DFT results

Na3BaIO6 (C2) | DFT (r2SCAN) | ρ: 3.92 g/cm3 | signed distance to the hull of all other phases (positive above): 202 meV atom⁻¹ | cohesive energy Ec: 3.65 eV atom⁻¹
BaAgBi (P-6m2) | DFT (r2SCAN) | ρ: 7.41 g/cm3 | cohesive energy Ec: 3.16 eV atom⁻¹ | D(EF): 0.02 per eV per atom